Calculated properties

a-InGaZnO (In:Ga:Zn = 4:1:1), O atom (bonded to 1 In, 1 Ga and 2 Zn; 2.82 Å from the defect) at an O vacancy with one H 3.6 Å away (charge -1; as H on metal; the missing O was bonded to 2 In, 1 Ga and 1 Zn; the metals nearest to the vacant site are Zn at 1.8 Å, In at 1.8 Å, Zn at 2.5 Å, In at 2.7 Å and In at 3.5 Å) by r²SCAN (remark: not checked against measurements; a learned potential made the glass; it may ionize in a larger cell; metals trap two of the electrons, and in HSE06 such forms are almost never as stable as charge +1; without the cell's charged background, about 0.2 eV higher per unit of positive charge; with the core hole its sign may differ) => O 1s BE shift (initial state only) vs. mean O BE of the defect-free film -0.16 eV, O 1s binding energy shift in the initial-state approximation, relative to the same atom without the defect -0.04 eV
AlIr (Pm3̄m, no. 221), vacancy-assisted Ru migration, Ru substituting for Al together with an Al vacancy as the initial state, whose lowest-energy solute-vacancy complex places Ru on an Ir site by PBEsol on r2SCAN geometries (remark: the same calculation in r2SCAN missed its lab check; an upper bound) => activation energy of diffusion at a fixed vacancy concentration 2.01 eV
otherwise clean Ge(001)-2×1, reaction GeCl3* → GeCl2* + Cl* (decomposition of an adsorbed fragment; the group's Cl moves to a surface Ge atom that is two bonds from its site, and its Ge atom bonds to a surface Ge atom that is two bonds from its site) at the two atoms of one dimer (Ge-GeCl3 and Ge-Cl), 2.56 nm² cell by HSE06-D3(BJ)//r2SCAN+rVV10 (remark: not checked against measurements; a state with two lone dangling bonds may have a lower, spin-polarized form; other bonds change too) => ΔrE 0.01 eV
amorphous gallium-zinc oxide (1:2 Ga:Zn), Ga atom (bonded to 5 O; 3.68 Å from the defect) at interstitial H (charge +1; as a hydroxyl; nearest metals Zn at 2.3 Å, Zn at 2.5 Å, Ga at 2.6 Å, Zn at 2.8 Å and Ga at 2.9 Å) by r²SCAN (remark: not checked against measurements; a learned potential made the glass; includes a lasting rearrangement of the glass; without the cell's charged background, about 0.2 eV higher per unit of positive charge; with the core hole its sign may differ) => Ga 1s BE shift (initial state only) vs. mean Ga BE of the defect-free film 0.25 eV, Ga 1s binding energy shift in the initial-state approximation, relative to the same atom without the defect 0.41 eV